compound  symmetry  theory  optical reflectivity R at 450 nm [%]  optical reflectivity R at 550 nm [%]  optical reflectivity R at 633 nm [%]  optical reflectivity R at 650 nm [%]
La$_{2}$Ni$_{2}$Ag$_{3}$  C2/m  r²SCAN  56  56  56  57
Y2VCoSi2C  Cm  r²SCAN  44  46  49  51
Ba2Zn3Al4Si  P-4m2  r²SCAN  58  55  56  55
Y$_{8}$Si$_{3}$PS$_{4}$  R$\bar{3}$m  r²SCAN  31  34  37  37
ScZr3Zn4  P4/mmm  r²SCAN  49  55  54  53
AcPdGa  P-6m2  r²SCAN  41  65  70  71
Nb$_{2}$NiSe$_{6}$  C2/m  r²SCAN+rVV10  34  38  39  40
Mo$_{5}$C$_{2}$  C2/c  r²SCAN  56  56  58  58